| Formula | Case | Theory | Minimum WBI(Ba–O_phosphoryl, ligand) | max WBI(Ba–O_phosphoryl) to the ligand | Minimum barium–water Wiberg bond index | Maximum barium–water bond order (Wiberg) |
|---|---|---|---|---|---|---|
| [Ba(C2H5O7P2)(H2O)6]- (solvent: water) | distorted dodecahedral, singlet, ligand bound by 2 phosphoryl O, protonated at alcohol O and phosphoryl O; ligand, in any protonation state: 1-hydroxyethane-1,1-diphosphonate | ωB97M-V/SMD//B3LYP-D4 with no outer waters | 0.04 | 0.06 | 0.03 | 0.04 |